We ran PBEsol on HSE06 geometries on the Vac_O–F_O complex in monoclinic ZrO₂ (charge 0, spin 1/2, on the O site with 4 Zr at a mean 2.21 Å and the O site with 3 Zr at a mean 2.09 Å, about C1 symmetry, nucleus: Zr with 6 O at 2.04 to 2.31 Å, 3.33 Å from the atom with the most spin) (remark: not checked against measurements) and found that its ⁹¹Zr quadrupole coupling constant C_Q is -21.9 MHz.
We ran rev-vdW-DF2 on CH2C(C)NH2 adsorbed on Mo/N-terminated β-Mo2N(001) (remark: the program warned about an electronic state) and found that its net QTAIM charge on the adsorbate is -1.02 e, its work function change upon adsorption at one adsorbate per 1.08 nm² is -0.46 eV and its harmonic ν_max of the adsorbate is 3431 1/cm.
When the product complex of the gas-phase protolysis Ni(CH2CHCH2)Cp + CH3OH → Ni(CH3O)Cp + CH3CHCH2 (singlet) is calculated with PW6B95-D3(BJ)//ωB97X-D3(BJ) (remark: not checked against measurements), the ΔH_298 with respect to the isolated reactants is 0.8 kJ mol⁻¹.
We ran r2SCAN+rVV10 on Si(OEt)4 adsorbed on bare W(110) (coverage 0.88 per nm², intact) (remark: this method missed its lab check; partly dissociated, with a bond stretched by over 18%; at best metastable, as a reacted form is lower in r2SCAN+rVV10) and found that its adsorption energy E_ads (negative = exothermic) is -2.68 eV.
We ran r2SCAN on r2SCAN+rVV10 geometries on a surface Mo atom (bonded to 2 O and 10 Mo, and to C of the adsorbate; 1.0 Å below the adsorbate-free surface's top heavy atom) beside reacted AlEt3 (split into C4H10Al (on O) and C2H5 (on Mo)) on Mo(110)-(2×1)-O (θ = 1/2, 3-fold hollow sites) (coverage = 0.89/nm2) (remark: other products may be lower) and found that its ground-state Bader charge of Mo is 0.70 e and its Bader charge on core-ionised Mo, counting the hole's positive charge is 0.24 e.
When the gas-phase reaction Fe(guan)2 → Fe(guan) + guan (guan: N,N'-diisopropyl-2-dimethylamidoguanidinato) is calculated with a collision-limit estimate on PBE0-D3(BJ) (remark: not checked against measurements; a ground state's spin is unsure), the maximum possible log10 k∞ at 200 °C, k∞ in s⁻¹ is -23.1, the maximum possible log10 k∞ at 300 °C, k∞ in s⁻¹ is -15.3 and the maximum possible log10 k∞ at 400 °C, k∞ in s⁻¹ is -9.8.
When the aqueous equilibrium [Ga(H2O)6]³⁺ + C2H3O2⁻ ⇌ [Ga(C2H3O2)(H2O)5]²⁺ + H2O (ligand, in any protonation state: acetate) is calculated with ωB97M-V/SMD//B3LYP-D4 with 12 explicit outer waters (remark: this method missed its lab check; the method's mean absolute error on like measurements is 1.8 log units; a structure keeps a stray imaginary mode), the base-10 logarithm of the binding constant K at 25 °C is 4.5 and the Δ_rG⦵(25 °C) is -26.0 kJ mol⁻¹.
We ran r2SCAN+rVV10//rev-vdW-DF2 on the reaction Zr(N(CH3)2)4* + H* → Zr(N(CH3)2)3* + HN(CH3)2* on Si-terminated ZrSi2(021) (axes c < a < b) (remark: the same calculation in rev-vdW-DF2 missed its lab check; the saddle is only one stage's, and another may be higher; a much lower path may exist; DFT didn't follow the whole path) and found that its activation energy E_a (reference: reactants adsorbed separately) is 1.58 eV.
We ran PBEsol on (Pb, Ta) co-doped anatase TiO₂ (1 Pb_Ti + 2 Ta_Ti in 8 f.u.) (lowest-energy configuration found, zero stress, space group P2, axes of the ideal anatase cell with a ≤ b) (remark: the same calculation in r2SCAN+rVV10 missed its lab check; functionals disagree on how polar it is) and found that its soft phonon frequency for polarization along a is 106 1/cm, its frequency of the b-polarised soft phonon is 106 1/cm, its soft TO mode frequency for E ∥ c is 246 1/cm, its soft-mode fraction of the ionic dielectric tensor component ε_ion,aa is 0.13, its fractional soft-mode contribution to ε_ion along b is 0.13 and its soft-mode fraction of the ionic dielectric tensor component ε_ion,cc is 0.29.
We ran RPBE//rev-vdW-DF2 on scission of surface-bound CH₃C(CH₃)NCCH₂ into surface-bound CH₃C(CH₃)NC and CH₂ on the Ni/Si termination of NiSi(111) and found that its activation energy from the adsorbed reactant is 0.73 eV.
When the reaction [C7H17NO2Si]H* + Hf(NMe2)4 → [C7H17NO2Si]Hf(NMe2)3* + HNMe2 (Hf(NMe2)4 = tetrakis(dimethylamido)hafnium) at a full inhibitor layer of (3-aminopropyl)triethoxysilane (bound by APTES + H* → SiC7H18NO2* + C2H6O; 1.4 per nm²) on amorphous SiO₂ film surface with an areal OH density of 4.1/nm² (10 Pa gas pressure, 1.45 nm² cell) is calculated with transition-state theory on HSE06-D3(BJ)//r2SCAN+rVV10 (remark: not checked against measurements; a higher saddle may lie on the way; one patch of a glass that a learned potential made; the slab has a lower form; with estimated vibrations), the decadic logarithm of the rate coefficient in s⁻¹ for reaction out of the adsorbed state at 250 °C is 9.5.
We ran ωB97M-V//ωB97X-D3(BJ) on the gas-phase dissociative ionization e⁻ + hfac → CF3C(O)CHCO + CF3⁺ + 2 e⁻ (parent molecule: the neutral radical of the hexafluoroacetylacetonato ligand) (remark: not checked against measurements) and found that its thermochemical onset at 0 K is 9.91 eV.
We ran PBE0-D3(BJ)/SMD//B3LYP-D4 with no outer waters on the aqueous conversion of [Cu(C6H12NO4)(H2O)] (roughly tetrahedral, singlet, ligand bound by 1 alcohol OH, 1 amine N and 1 carboxyl O, protonated at alcohol O and coordinated alcohol O) to [Cu(C6H12NO4)(H2O)2] (tetrahedral, singlet, ligand bound by 1 amine N and 1 carboxyl O, protonated at alcohol O ×2) (balanced by liquid water; ligand, in any protonation state: bicinate) (remark: not checked against measurements) and found that its standard Gibbs energy change (ΔG°, 25 °C) is 25.1 kJ mol⁻¹.
When polar orthorhombic (Pca21) Hf0.5Zr0.5O2 with Ca on 3.12% of the cation sites and compensating vacancies on 1.56% of the O sites ((001) film at -3% biaxial strain, one quasi-random Zr16Hf15CaO63 cell, uniform polarization reversal with oxygen crossing the cation planes, through Pbcm) is calculated with r2SCAN+rVV10 (remark: this method missed its lab check; real films switch at far lower fields), the forward-switching intrinsic E_c, from the steepest gradient of the energy–polarization path is 17.4 MV/cm and the intrinsic coercive field from the maximum slope of the switching path, backward is 19.1 MV/cm.
When the surface reaction CpAl(N(CH₃)₂)2(ads) → Al(N(CH₃)₂)2(ads) + Cp(ads) on Al/Ir-terminated IrAl(110) is calculated with r2SCAN+rVV10//rev-vdW-DF2 (remark: the same calculation in rev-vdW-DF2 missed its lab check; the barrier may be too low, as DFT didn't follow the whole path), the activation energy from the adsorbed reactant is 0.60 eV and the TS energy vs. gas-phase reactant is -3.61 eV.
We ran HISS + transition-state theory with a kT/h prefactor on a near-interface Si dangling bond with three Si back-bonds at SiO₂/Si(001) (0.7 Å into the Si from interface 2, total charge +1, reaction: Si-H + H on an anion → bare Si + H2) (remark: one path at one site in one model; an end point may not be fully relaxed; the reactants have a lower arrangement; the same calculation in HSE06 missed its lab check) and found that its log10(k_f/s⁻¹) with zero-point energy correction at 125 °C is 8.3 and its log10(k_f/s⁻¹) with zero-point energy correction at 400 °C is 10.4.
When an ordered monolayer of the amine C10H6F17N (R-NH2 → RNH2*, R = 1H,1H,2H,2H-perfluorodecyl) on bare (111)-oriented Cu₂O surface is calculated with r2SCAN+rVV10 on rev-vdW-DF2 geometries (remark: not checked against measurements; a non-stoichiometric surface may be more stable; a small difference, which magnifies errors; at one density or more, includes a rearrangement of the surface), the differential reaction energy per molecule from 2.15 to 3.23 molecules/nm² (negative = favorable) is -2.6 eV.
We ran scalar-relativistic r2SCAN on the Cl–Bi pair (neutral atoms, isolated) (screened-to-unscreened ratio of the internuclear potential, for the lowest state found) (remark: not checked against measurements; lacks spin-orbit coupling, which matters here) and found that its screening function at an interatomic distance of 1 Å is 0.00872, its screening function at an interatomic distance of 1.1 Å is 0.00643, its screening function at an interatomic distance of 1.2 Å is 0.00474, its screening function at an interatomic distance of 1.3 Å is 0.00344, its screening function at an interatomic distance of 1.4 Å is 0.00245 and its screening function at an interatomic distance of 1.5 Å is 0.00168.
When an O atom (bonded to 2 In and 1 Ga; 2.73 Å from the defect) at an O vacancy holding one H (charge +1; as H on metal; the missing O was bonded to 1 In and 2 Ga; nearest metals Ga at 1.5 Å, Ga at 2.0 Å, In at 2.5 Å, In at 3.2 Å and Ga at 3.6 Å) in amorphous InGaZnO₄ quenched at 3 K/ps is calculated with r2SCAN (remark: not checked against measurements; a learned potential made the glass; includes a lasting rearrangement of the glass; without the cell's charged background, about 0.2 eV higher per unit of positive charge; with the core hole its sign may differ), the initial-state ΔBE(O 1s) vs. the O mean in the defect-free film is -0.03 eV and the O 1s BE shift (initial state only, same atom, defective minus pristine) is 0.15 eV.
When cyclo[CH(SiI3)CHCHCHCH] adsorbed on Si-terminated TiSi(210) (axes b < c < a) is calculated with optB88-vdW//rev-vdW-DF2 (remark: the same calculation in rev-vdW-DF2 missed its lab check on binding energies), the adsorption free energy in the harmonic approximation at 200 °C and 10 Pa is -0.81 eV, the adsorption free energy in the harmonic approximation at 300 °C and 10 Pa is -0.53 eV and the adsorption free energy in the harmonic approximation at 400 °C and 10 Pa is -0.24 eV.
When a free-standing (100) film of 8 cation layers cut from β (C2/m) Ga2O3 (indexed on a 12.2 × 3.0 × 5.8 Å cell, bare) is calculated with r2SCAN+rVV10 (remark: not checked against measurements), the separation of cation layers 1 and 2 (layer 1 outermost, mean of the two faces) is 2.967 angstrom, the separation of cation layers 2 and 3 (layer 1 outermost, mean of the two faces) is 2.944 angstrom, the separation of cation layers 3 and 4 (layer 1 outermost, mean of the two faces) is 2.969 angstrom and the separation of cation layers 4 and 5 (layer 1 outermost, mean of the two faces) is 2.960 angstrom.
We ran HSE06+rVV10 on r2SCAN+rVV10 geometries on Sb adatom on free-standing 1L 1H-WSe₂ with one V_W point defect (remark: the same calculation in r2SCAN+rVV10 missed its lab check) and found that its binding energy at the most stable site, relative to the free atom (positive = bound) is 4.50 eV, its saddle-point energy for passing through, measured from the free-atom limit is -1.72 eV, its most favorable site energy, adatom on the perfect sheet as reference is -4.20 eV and its energy of the penetration transition state referenced to the adatom on the pristine sheet is -1.41 eV.
When the reaction H2(g) + Cl* → H* + HCl(g) (exchange with a surface group; the two bonds swap partners) at a surface Ge atom next to Ge on (2×1) phase of Cl-covered Si(001) (cell cross-section 2.36 nm² parallel to the surface) is calculated with transition-state theory on HSE06-D3(BJ)//r2SCAN+rVV10 (remark: not checked against measurements), the log10(rate/s⁻¹) per free site from the gas at 1 Torr, 400 °C is -9.3, the log10(rate/s⁻¹) per free site from the gas at 1 Torr, 600 °C is -6.2, the log10(rate/s⁻¹) per free site from the gas at 1 Torr, 800 °C is -4.2 and the log10(rate/s⁻¹) per free site from the gas at 1 Torr, 1000 °C is -2.8.
We ran HSE06 on Ru (remark: not checked against measurements) and found that its A_FS (sum of spin-up and spin-down) is 65.7 Å⁻², its Fermi velocity averaged over the Fermi surface is 8.85 ×10⁵ m/s and its DOS at E_F is 0.649 states/(eV atom).
We ran HSE06 on Si_La in hexagonal La₂O₃ (space group No. 164) (lowest-energy configuration for each charge state) (remark: not checked against measurements) and found that its change in defect formation energy at -1.5% volumetric strain under hydrostatic deformation, charge state -1, Fermi level at the VBM is 51 meV, its change in defect formation energy at +1.5% volumetric strain under hydrostatic deformation, charge state -1, Fermi level at the VBM is -74 meV, its change in defect formation energy at -2% biaxial strain in the (001) plane for charge state -1, with the Fermi level at the VBM is -49 meV, its change in defect formation energy at +2% biaxial strain in the (001) plane for charge state -1, with the Fermi level at the VBM is -251 meV, its change in defect formation energy at -1% strain under uniaxial stress along [100] for charge state -1, most favorable orientation, Fermi level at the VBM is -49 meV and its change in defect formation energy at +1% strain under uniaxial stress along [100] for charge state -1, most favorable orientation, Fermi level at the VBM is -37 meV.
When the gas-phase dissociative ionization e⁻ + BMe2(SMe) → BMe2⁺ + SMe + 2 e⁻ is calculated with B2GP-PLYP-D3(BJ)//ωB97X-D3(BJ) (remark: not checked against measurements), the thermochemical onset at 0 K is 10.48 eV.
We ran HSE06 + Boltzmann transport with a constant relaxation time on K₃Au₅Tl (space group No. 74) (r2SCAN-optimized geometry with lattice parameters a < c < b) (remark: the same calculation in r2SCAN missed its lab check on Hall coefficients for a constant mean free path) and found that its ordinary R_H (B ∥ a, B → 0, 295 K) is -20.4 ×10⁻¹⁰ m³/C, its weak-field ordinary Hall coefficient at 295 K with the magnetic field along the b axis is -8.27 ×10⁻¹⁰ m³/C, its ordinary part of the weak-field Hall coefficient at 295 K for H//c (R_H < 0 if electron-like) is -1.89 ×10⁻¹⁰ m³/C and its low-field ordinary Hall constant at 295 K, averaged over field directions (positive if hole-like) is -10.2 ×10⁻¹⁰ m³/C.
We ran HSE06 on r2SCAN geometries on an O atom (bonded to 2 In, 1 Ga and 2 Zn; to 1 In, 1 Ga and 2 Zn without the defect; 3.29 Å from the defect) at interstitial H (charge -1; as H on metal; nearest metals In at 1.7 Å, Ga at 1.9 Å, Zn at 2.9 Å, Ga at 3.0 Å and Ga at 3.2 Å) in amorphous phase of In-Ga-Zn-O with 3:1:2 cation stoichiometry (remark: such values missed their lab check; a learned potential made the glass; usually not the lowest form at this charge; the sign means little, as η is near 1) and found that its ¹⁷O NMR quadrupolar coupling parameter C_Q is -1.74 MHz.
When the exchange reaction NbCl₅(g) + SiH₂I₂(g) → NbCl₄I(g) + SiH₂ClI(g) is calculated with transition-state theory with Eckart tunneling on ωB97M-V//ωB97X-D3(BJ) (remark: not checked against measurements), the high-pressure-limit log₁₀(reaction efficiency per collision) at 100 °C is -15.4, the high-pressure-limit log₁₀(reaction efficiency per collision) at 200 °C is -13.4, the high-pressure-limit log₁₀(reaction efficiency per collision) at 300 °C is -12.0 and the high-pressure-limit log₁₀(reaction efficiency per collision) at 400 °C is -11.1.
We ran RPBE on rescaled rev-vdW-DF2 geometries on Cl substituted for one Mo atom 4.6 Å beneath the Mo/Si-terminated tetragonal MoSi₂(110) surface (Cl shifts off the site during geometry optimization) (remark: the same calculation in rev-vdW-DF2 missed its lab check on pure metals) and found that its incorporation energy of Cl in place of Mo (Cl supplied by gaseous HCl minus ½ H₂, displaced atom going to crystalline Mo) is 7.39 eV.
When gaseous IrCl4⁻ (triplet, anion of: iridium tetrachloride) is calculated with PBE0-D3(BJ)//ωB97X-D3(BJ) (remark: the singlet is spin-contaminated, so the true gap is probably about twice this), the electronic energy difference (singlet minus triplet) is 0.27 eV.
We ran ωB97M-V//ωB97X-D3(BJ) on gaseous CoI(CO)3 (name: tricarbonyliodocobalt) (remark: not checked against measurements; the double hybrid and the other functionals disagree; a ground state's spin is unsure; probably a little low, as the bonds to iodine come out too short) and found that its vertical electron affinity is 1.40 eV.